Compound & Symmetry & System & Theory & Remark & Result \\
\hline
Sr2SnO4 & P42/ncm & iridium atom occupying a strontium lattice site (IrSr), 1-in-8 replacement & PBEsol & - & total magnetization of the cell 1 Bohr magnetons; maximum site-projected spin moment 0.417 Bohr magnetons \\
CuAsO2 & C2 & - & r2SCAN & - & mean interatomic distance between copper and its 4 nearest neighbouring atoms 2.105 Å \\
MgCd5Te6 & R3 & vanadium atom occupying a cadmium lattice site (site 1 of 3), 1-in-10 replacement & PBEsol & - & total magnetization of the cell 2.944 Bohr magnetons; maximum site-projected spin moment 2.491 Bohr magnetons \\
Y4Ge2N(001) surface & I4/mmm & d_slab = 7.5 Å & TM & doubtful: it includes the strain energy of another functional's geometry & surface energy 1.00 J m-2 \\
double perovskite Sr2AlNbO6 & - & zinc atom occupying an aluminum lattice site (ZnAl), 1-in-4 replacement & DD-RSH-CAM & doubtful & total magnetization of the cell 1 Bohr magnetons \\
Cu2Cr3SbS8 & R-3m & Fe substituting for Cu, 1 in 4 & PBEsol & - & energy of substitution 0.52 eV \\
ordered NbW2.5Mo2.5 & C2/m & - & PBEsol & - & density of states within about 0.4 eV of the Fermi energy 0.493 states/eV per atom \\
TaSi3C4 & Amm2 & neutral tantalum monovacancy (VTa), 32-site supercell & r2SCAN & - & density of states within about 0.4 eV of the Fermi energy 0.083 states/eV per atom \\
SrRh6GeAs3 & P-6m2 & neutral Rh vacancy (11-fold site), 33-atom cell & HSE06 & - & density of states within about 0.4 eV of the Fermi energy 0.340 states/eV per atom \\
L21 MnCo2Al & - & - & LDA & - & density of states within about 0.4 eV of the Fermi energy 0.763 states/eV per atom; spin polarisation near the Fermi level 71.18 %; maximum site-projected spin moment 2.500 Bohr magnetons \\
TiV2Sb & P42/mmc & neutral vanadium-on-titanium antisite, 32-site supercell & HSE06 & - & density of states within about 0.4 eV of the Fermi energy 0.743 states/eV per atom \\
pyrite-type SnN2(001) surface & - & d_slab = 5.1 Å & HSE12s & - & CBM depth below vacuum 3.49 eV \\
In6Ga4As5P3Sb2 & Cm & - & r2SCAN & - & In3Ga2P4Sb–In3Ga2As4Sb mixing energy (R3m endmembers as reference) 5.921 meV/atom \\
AgPbSeF(101) surface & P4/nmm & d_slab = 11.2 Å & PET-MAD-S 1.6 (machine-learned potential) & - & surface energy 0.51 J m-2 \\
In2GaAs2Sb & I-4m2 & (100) surface, 8.6 Å film & r2SCAN & - & CBM depth below vacuum 3.98 eV \\
Zr2Co12GaSi6 & Pm & well-separated dopants & GFN1-xTB (tight binding) & doubtful: it includes the strain energy of another functional's geometry & energy of the pair relative to the two isolated defects 0.661 eV \\
B6AlInSb6As2 & Fmm2 & - & PBEsol & - & atomic volume 19.7 Å³ per atom \\
Y3Sc3RhPb2 & P-62m & - & PET-OMAD-S (machine-learned potential) & - & elastic constant C44 43.18 GPa; maximum zone-centre vibrational frequency of the computational cell 226.2 1/cm; isotropic Poisson ratio (VRH) 0.300; longitudinal sound speed in the polycrystalline material 3.872 km s⁻¹; aggregate shear-wave velocity V_S 2.070 km s⁻¹; Debye temperature derived from elastic moduli 236.4 K \\
Hf3RuPd2 & P4/mmm & (110) surface, 6.8 Å film & HSE06 & doubtful: it includes the strain energy of another functional's geometry & surface energy 1.70 J m-2 \\
Ti7WSn2C4P2 & P3m1 & middle pair & PET-OMAD-S (machine-learned potential) & - & energy of the pair relative to the two isolated defects 0.040 eV \\
Ti2Ta2Co & I4/mmm & - & HSEsol & doubtful: the average over energy may be far from the value at the Fermi level itself, and can even change the other way & density of states within about 0.4 eV of the Fermi energy 0.846 states/eV per atom \\
Ag5Al & P4/mmm & neutral aluminum-on-silver antisite (AlAg) (site 3 of 3), silver-rich, 24 atoms/cell & HSE06 & doubtful: it includes the strain energy of another functional's geometry & E_f -0.17 eV \\
LaAsS(010) surface & Pnma & d_slab = 3.9 Å & r2SCAN+D3(BJ)-ATM & doubtful & workfunction 4.92 eV \\
BaMgS2 & Pmmn & (100) surface, 12.5 Å film & r2SCAN & - & surface energy 0.65 J m-2 \\